Calculated properties

crystal & symmetry & case & method & remark & result \\
\hline
Pd2AuZn3 & P4/mmm & +0.5% biaxial strain in the (001) plane & GGA-PBEsol & - & atomic volume 14.3 Å^3/atom \\
PtPdSr₂Ge₆ & No. 38 & - & GGA-PBEsol & without LO-TO splitting & ω_max(Γ) 242 cm-1 \\